Calculated properties

At the r²SCAN level, Pd6Ge2S [P-62m] shows an electronic density of states at the Fermi level N(E_F) of 0.33 per eV per atom.
At the r²SCAN level, NbFeRuZn [I-4m2] shows an electronic density of states at the Fermi level N(E_F) of 0.66 per eV per atom.
At the r²SCAN level, La2AuGa [Amm2] shows an electronic density of states at the Fermi level N(E_F) of 0.79 per eV per atom.
According to r²SCAN, PdSe2 [Pbcn] has an electronic density of states at the Fermi level N(E_F) of 0.57 per eV per atom.